Calculated properties

Within HSE06+D3(BJ), ZrV2S3Se3 (space group P3m1) is found to have a magnetic moment of 0.2 Bohr magnetons per atom.

Within DFT (PBEsol), VAlGaInAs4 (space group No. 6) (+0.8% [100] uniaxial strain) is found to have a magnetic moment of 0.2 Bohr magnetons per atom.

Fe3VZr2 (space group No. 166) was studied in hybrid DFT (HSE06) (remark: doubtful), where its magnetic moment equals 0.7 Bohr magnetons per atom.

As measured, unstrained FeNi3 (Cu3Au type, Pm-3m) has a saturation moment per atom of 1.2 μB (0 K, ordered state). Within hybrid DFT (HSE06), L12 FeNi3 (space group No. 221) ((001) biaxial strain, ε = -1.2%) is found to have a magnetic moment of 1.5 Bohr magnetons per atom.